{"formula": "gaseous Ti(CF3)4", "case": "name: tetrakis(trifluoromethyl)titanium", "xc": "ωB97M-V//ωB97X-D3(BJ)", "energy change of the anion on relaxation from the neutral geometry [eV]": -0.67}